DFT results

| Crystal | Space group | Case | Theory | Frequency at which the normalised accumulated lattice thermal conductivity for 100 nm crystallites reaches 50% [cm⁻¹] | Frequency at which the normalised accumulated lattice thermal conductivity for 100 nm crystallites reaches 90% [cm⁻¹] |
|---|---|---|---|---|---|
| FNTh | R-3m, no. 166 | temp. 600 K | r2SCAN meta-GGA | 81 | 266 |